ZrNbRu2 (space group Fm-3m), neutral antisite Ru on the Nb sublattice, supercell of 32 atoms by r²SCAN => mean outward relaxation of the nearest neighbours around the defect 0.149 Å, greatest distance moved by any host atom 0.188 Å
Ag3Te (space group I4/mmm), (100) surface, 6.4 Å film by PBEsol => surface energy σ 0.7 J m-2
(100)-oriented BeZnGe2As4 surface (space group I-42m), thickness t = 13.8 Å by PBEsol => surface energy σ 1.0 J m-2
In6Se3S5 (space group R3m) by r²SCAN => cell parameter a 7.954 Å, lattice constant c 19.54 Å
Ba3NiN2O (space group P4/mmm), Cl substituting for O, 1 in 4 by r²SCAN => substitution energy E_sub 1.5 eV
K2HTiF7 (space group P21/m), substitutional vanadium on the Ti site, 1/4 substitution by r²SCAN => net magnetic moment of the simulation cell (spin only) 1 Bohr magnetons, maximum local spin moment 0.833 Bohr magnetons
Mg3PdGa2Al3 (space group P31m), neutral Ga monovacancy, supercell of 27 atoms by HSE12 => mean density of states in a window of roughly ±0.4 eV centred on EF 0.271 states/eV per atom
VW, slab cut parallel to the (001) plane, thickness ≈ 9 Å, indexed as {110} in the underlying cubic cell, Cr substituted for the outermost V by MS-PBEl => work function 4.6 eV
(11-20)-oriented AuIn2SnBi surface (space group P3m1), thickness t = 4.5 Å by HSE06 (remark: doubtful) => work function 4.1 eV
Mg2Zn2Se3Te (space group Cm), substitutional P on the Se site (next to 1 Mg and 3 Zn), 1/12 substitution by r²SCAN => calculated widest band gap in the vicinity of the Fermi level 2.121 eV, calculated HOMO-LUMO energy gap ΔEHL 0.000 eV
D03 Fe3Ga (space group Fm-3m), substitutional Al on the Ga site, 1/8 substitution by LDA => substitution energy E_sub -0.3 eV
HfZrCN (space group P3m1), neutral antisite Zr on the Hf sublattice (site 1 of 3), 36-atom cell, chemical potentials of the pure elements by MS-PBEl (remark: doubtful: it includes the strain energy of another functional's geometry) => energy of formation 0.0 eV